First-principles data

Compound; Case; Method; Remark; Average BEC of Ti along a [e]; Mean Born charge of titanium in the b direction [e]; Mean Z*_cc(Ti) [e]; Average BEC of Sn along a [e]; Mean Born charge of tin in the b direction [e]; Mean Z*_cc(Sn) [e]
TiO2/SnO2 superlattice (rutile phase, (101) stacking); alternating 1 and 3 cation planes, zero stress, space group Pc, ideal rutile axes; PBEsol on r2SCAN+rVV10 geometries; not checked against measurements; 5.48; 5.93; 5.68; 4.19; 4.16; 4.89